Calculated properties

a vacuum-separated ZrO2 (111) slab containing 5 cation planes and constructed from the non-centrosymmetric orthorhombic structure (space group Pca2_1) (polar axis c, with 4 × (O replaced by 2 F) on each face per 46 Å² cell) was studied in r²SCAN+rVV10 (remark: not checked against measurements), where its effective coordination number in cation layer 1, counted from the positively polarized surface equals 6.7, its effective coordination number in cation layer 2, counted from the positively polarized surface equals 6.5, its effective coordination number in cation layer 3, counted from the positively polarized surface equals 6.4, its effective coordination number in cation layer 4, counted from the positively polarized surface equals 6.2 and its effective coordination number in cation layer 5, counted from the positively polarized surface equals 6.6. Within r²SCAN+rVV10, a free-standing (001) slab of monoclinic (P21/c) HfO2 with 3 cation layers (bare) (remark: not checked against measurements; it may have no barrier to the lower form; only metastable) is found to have an effective coordination number CN_eff for cation plane 1, starting from the termination with the higher vacuum level of 4.9, an effective coordination number CN_eff for cation plane 2, starting from the termination with the higher vacuum level of 6.3 and an effective coordination number CN_eff for cation plane 3, starting from the termination with the higher vacuum level of 5.0. a vacuum-separated Hf0.5Zr0.5O2 (010) slab containing 7 cation planes and constructed from the non-centrosymmetric orthorhombic structure (space group Pca2_1) (polar axis c, Hf and Zr in alternate planes, bare) was studied in r²SCAN+rVV10 (remark: not checked against measurements), where its effective coordination number CN_eff for cation plane 1, starting from the termination with the higher vacuum level equals 4.9, its effective coordination number CN_eff for cation plane 2, starting from the termination with the higher vacuum level equals 6.3, its effective coordination number CN_eff for cation plane 3, starting from the termination with the higher vacuum level equals 6.2, its effective coordination number CN_eff for cation plane 4, starting from the termination with the higher vacuum level equals 6.8, its effective coordination number CN_eff for cation plane 5, starting from the termination with the higher vacuum level equals 6.8 and its effective coordination number CN_eff for cation plane 6, starting from the termination with the higher vacuum level equals 6.8.